Calculated properties

compound & space group & case & theory & remark & result \\
\hline
Sr4Ir4Ga2SiGe & I4mm, No. 107 & - & PET-OMat-S (machine-learned potential) & - & G_Hill 32.02 GPa; VRH Young's modulus 76.17 GPa; highest Γ-point phonon frequency of the simulation cell 365.9 cm^-1; alloy formation enthalpy from the P4mm parent compounds Sr2Ir2GaGe and Sr2Ir2GaSi -0.858 meV atom⁻¹; VRH Poisson's ratio 0.189; isotropic aggregate VP 3.251 km s⁻¹ \\
Sc5In3N8 & Pmmm, No. 47 & neutral V_In center (site 3 of 3), supercell of 32 atoms & DD-r²SCANH & - & calculated maximum gap around the Fermi energy 0.697 eV; calculated gap between the highest occupied and lowest unoccupied levels 0.000 eV; total spin moment ms of the cell 3 μB; highest spin moment of any atom 0.390 μB \\
ScInSnF6 & P3 & - & r²SCAN+rVV10 & doubtful & c13 11.22 GPa; c33 17.96 GPa; c44 15.01 GPa; VRH Poisson's ratio 0.250 \\
Ta2Mo3S5Se5 & P1 & Sb substituting for Mo (next to 4 S and 2 Se), 1 in 6 & vdW-DF2 & doubtful: it includes the strain energy of another functional's geometry & substitutional energy 4.18 eV \\
YMn7O12 & Im-3, No. 204 & neutral V_Mn center (4-fold site), 40-atom supercell, referenced to the pure elements & hybrid DFT (HSE06) & not the ground state; doubtful: it includes the strain energy of another functional's geometry & ΔEf 4.42 eV \\
Zr6FeAl2 & P-62m, No. 189 & neutral Al_Zr center (14-fold site), 27-atom supercell, referenced to the pure elements & DFT-LDA & doubtful: it includes the strain energy of another functional's geometry & ΔEf -0.23 eV \\
La3W2N6 & I4/mmm & neutral La vacancy (9-fold site), 33-atom cell, from the pure elements & DFT (PBEsol) & - & ΔEf 3.85 eV \\
Mg5Zn3O8 & Pm & neutral O vacancy (site 5 of 8), 32-atom cell, from the pure elements & DFT (r2SCAN) & - & ΔEf 7.46 eV \\
La3Pt2Zn4 & C2/m, No. 12 & neutral O_i center, 27-atom supercell, referenced to the pure elements & vdW-DF-cx & doubtful: it includes the strain energy of another functional's geometry & ΔEf -4.36 eV \\
YGa2AlN4 & Pmm2, No. 25 & neutral Al_Y center, 32-atom supercell, referenced to the pure elements & DFT (PBEsol) & - & ΔEf -0.01 eV \\
La5CS4(110) slab & I4/m, No. 87 & 19.3 Å slab & vdW-DF2 & - & DOS within ~0.2 eV of EF 0.562 states/eV per atom \\
Ga3BAs4 & P3m1, No. 156 & neutral H_i center, 32-atom supercell, referenced to the pure elements & DFT (PBEsol) & - & ΔEf 0.04 eV \\
LiAuH2(10-10) slab & R-3m, No. 166 & 9.1 Å slab & DFT-LDA & - & E_vac − E_CBM 4.34 eV \\
Ca2Ag7Al3 & P2/m, No. 10 & neutral Ca_Ag center (site 2 of 5), supercell of 24 atoms & r²SCAN+rVV10 & - & DOS within ~0.4 eV of EF 0.370 states/eV per atom \\
InGaAl2N4 & I-42m, No. 121 & - & DD-r²SCANH & - & calculated maximum gap around the Fermi energy 3.747 eV; calculated gap between the highest occupied and lowest unoccupied levels 3.747 eV \\
Mg2YSi2 & P4/mmm, No. 123 & neutral V_Mg center (site 2 of 2), supercell of 30 atoms & DFT (r2SCAN) & - & DOS within ~0.4 eV of EF 0.301 states/eV per atom \\
Sn2GeSi & P21/m & (001) surface, 14.0 Å film, hydrogen-capped & HSE12s & - & calculated min. direct gap 0.975 eV \\
PrZnSbO & P4/nmm, No. 129 & - & DFT (PBEsol) & - & calculated energy gap 0.00 eV \\
magnesium aluminate & Cmcm, No. 63 & Ti_Al center, sublattice concentration 1/12 & hybrid DFT (HSE06) & - & calculated maximum gap around the Fermi energy 3.277 eV; calculated gap between the highest occupied and lowest unoccupied levels 3.277 eV; total spin moment ms of the cell 1 μB; highest spin moment of any atom 0.711 μB \\
LaAg2Al2 & I4/mmm, No. 139 & - & hybrid DFT (HSE06) & - & DOS within ~0.4 eV of EF 0.479 states/eV per atom \\
Zr3IrGa5 & P31m, No. 157 & Sn_Ga center (12-fold site), sublattice concentration 1/15 & hybrid DFT (HSE06) & - & DOS within ~0.4 eV of EF 0.367 states/eV per atom \\
HfTi2ZrO & P4/mmm, No. 123 & - & DFT (r2SCAN) & doubtful: the cell and its end members may not have kept one structure & alloy formation enthalpy from the Pm-3m parent compounds Hf3ZrO and Ti3ZrO 11.82 meV atom⁻¹ \\
TiPd4Al3 & R-3m & - & EAM (force field) & - & c11 148.4 GPa; c12 86.41 GPa; c13 63.93 GPa; c33 171.8 GPa; c44 8.84 GPa \\
YLuO3 & R3c, No. 161 & neutral V_Lu center, supercell of 30 atoms & MS1 & - & total spin moment ms of the cell 3 μB; highest spin moment of any atom 0.652 μB \\
Ba2ThCu2S5(010) slab & C2/m, No. 12 & 4.1 Å slab & hybrid DFT (HSE06) & - & calculated min. direct gap 2.804 eV \\
Pd9CuIn2 & P4/mmm, No. 123 & neutral Cu_Pd center (site 2 of 4), supercell of 24 atoms & HISS & - & DOS within ~0.4 eV of EF 0.464 states/eV per atom \\
Se8Te3O & C2 & - & rev-vdW-DF2 & - & theoretical density 5.289 g cm⁻³; average nearest-neighbor distance ⟨dNN⟩ 2.374 Å; unit-cell edge length a 10.22 Å; unit-cell edge length b 8.595 Å; lattice parameter c 7.365 Å; conventional unit cell angle β 90.07 ° \\
CaMg2S3 & Immm & neutral Ca vacancy, 30-atom cell & DFT (PBEsol) & doubtful & total spin moment ms of the cell 0.333 μB; highest spin moment of any atom 0.033 μB \\
TiCu4 & Pnma & (100) surface, 8.9 Å film & hybrid DFT (HSE06) & - & calculated energy gap 0.00 eV \\
KNbO3 & Fd-3m & Cs substituting for K, 1 in 8 & evGW0@PBEsol & - & calculated maximum gap around the Fermi energy 4.041 eV; calculated gap between the highest occupied and lowest unoccupied levels 4.041 eV \\
RbLaSe2 & R-3m, No. 166 & Br_Se center, Br doping level: 12.5% & DFT (r2SCAN) & - & unit-cell edge length a 4.448 Å; lattice parameter c 23.90 Å; average distance from the dopant site to its 3 nearest neighbors 3.209 Å; change in average atomic volume -0.544 % \\
Na2AgCl3 & C2/m, No. 12 & Zn_Ag center, sublattice concentration 1/5 & MS0 & - & total spin moment ms of the cell 0.998 μB; highest spin moment of any atom 0.419 μB \\